{"compound": "CuAcF6", "space_group": "#12", "system": "at a pressure of 2.5 GPa", "method": "DFT-LDA", "largest spin moment on one atom [μB]": 1.041}
{"compound": "Sn2NiF6", "space_group": "P-3", "method": "DFT-LDA", "largest spin moment on one atom [μB]": 1.611, "hole mass (harmonic mean over directions) [m_e]": 3.841}
{"compound": "CuGeF6", "space_group": "#2", "system": "(001) plane strained biaxially by -0.5%", "method": "r2SCAN meta-GGA", "largest spin moment on one atom [μB]": 0.819, "energy relative to the unstrained cell [meV/atom]": 0.087, "mean in-plane stress, positive in tension [GPa]": -0.261}
{"compound": "ZnMnF6", "space_group": "R-3", "method": "HSE06 hybrid DFT", "largest spin moment on one atom [μB]": 2.654}